Computed values

crystal, symmetry, functional, result
monoclinic Sr3CaSb2O9, P2_1/c, r2SCAN, mean Bader charge (Sr) 1.63 e; mean Bader charge (Ca) 1.57 e; mean Bader charge (Sb) 3.01 e; mean Bader charge (O) -1.39 e
C13H4O2S5, P-1, HSE06, computed band gap 1.41 eV
monoclinic Zr3Se4, C2/m, r2SCAN, volume 22.9 Å³ per atom
Pb2BiAuTe2S3, Pmmn, r²SCAN+rVV10, mean Bader charge (Pb) 1.06 e; mean Bader charge (Bi) 1.32 e; mean Bader charge (Au) -0.30 e; mean Bader charge (Te) -0.10 e; mean Bader charge (S) -0.98 e